r2SCAN+rVV10 gives a gain peak (mostly the antisymmetric deformation of CH3 bonded to O) in the infrared difference spectrum (after less before, reacting groups only, field normal to the surface, 20 cm-1 line width) of the step O-HfCl3* + MeOH → O-HfCl2(OMe)* + HCl (earlier: HfCl4 binds at O-H and loses Cl as HCl) on OH-terminated α-cristobalite SiO$_{2}$(101) with 4.9 single Si-OH groups per nm² (1.6 nm² supercell) (remark: such values missed their lab check in r2SCAN+rVV10; the product may have lower forms) a harmonic wavenumber of 1486 cm-1.

r2SCAN+rVV10 gives the band of the antisymmetric deformation of CH3 bonded to Si (6 modes per cell) at the reacting site after the step N-H* + SiMe3(NMe2) → N-SiMe3* + HNMe2 on amorphous Si$_{3}$N$_{4}$ surface terminated with 4.3 NH$_{2}$ and 4.3 NH groups per nm² (1.2 nm² supercell) (remark: such values missed their lab check in r2SCAN+rVV10; one small patch, and a learned potential made the glass; the product may have lower forms) a harmonic wavenumber (intensity-weighted mean) of 1449 cm-1 and a harmonic wavenumber with D in place of H of 1045 cm-1.

r2SCAN gives the (O$_{\mathrm{i}}$ + O$_{\mathrm{i}}$) complex in ferroelectric orthorhombic HfO$_{2}$ (charge +2, at a 3-fold site of O, C1 symmetry, local vibrational mode: the 3rd highest of 3, mainly a stretch of O-O) (remark: its lab check passed, but had no case like this) a harmonic wavenumber of 862 cm-1, a harmonic wavenumber (¹⁸O in place of ¹⁶O at a nearby O and the O with the shortest nearest-neighbour distance of the defect's 3) of 839 cm-1 and a harmonic wavenumber (¹⁸O in place of ¹⁶O at an O 1.48 Å from the defect's O) of 840 cm-1.